{"formula": "strained Si:As (N_As = 3×10¹⁴ cm⁻³, ε = −0.55%)", "xc": "VASP (PBEsol)", "binding energy [meV]": 37.2, "rms radius [nm]": 3.05, "freeze-out temperature [K]": 53.9}
{"formula": "crystal of GaAs strained to +0.6% and doped with 2.2×10¹³ germanium atoms per cubic centimeter", "xc": "effective-mass theory with HSE06 parameters and dopant level", "binding energy [meV]": 25.9, "rms radius [nm]": 3.67}
{"formula": "Si with 3×10¹³ cm⁻³ Ga at +0.32% strain", "xc": "VASP (PBEsol)", "binding energy [meV]": 42.9, "freeze-out temperature [K]": 54.7}
{"formula": "GaAs with 4×10¹⁴ cm⁻³ Si at +0.15% strain", "xc": "VASP (r2SCAN)", "binding energy [meV]": 27.8, "rms radius [nm]": 3.74, "freeze-out temperature [K]": 50.6}